[r2SCAN] amorphous InGaZnO4 (cooled at 3 K/ps), In atom (neighbours O at 2.05, 2.09, 2.18, 2.21 and 2.30 Å; nearest metal In at 3.32 Å; 5.6 Å from the defect) at an O vacancy (charge +1; the missing O was bonded to 2 In and 1 Zn; nearest metals In at 2.0 Å, In at 2.1 Å, Zn at 2.1 Å, Ga at 2.9 Å and Zn at 3.4 Å) (remark: a learned potential made the glass; this form is never the stable one in HSE06): local s spin magnetization inside the PAW sphere = 0.005 electrons, α minus β p-electron population in the atom's PAW sphere = 0.002 electrons, d-orbital spin population in the atom's PAW sphere = 0.001 electrons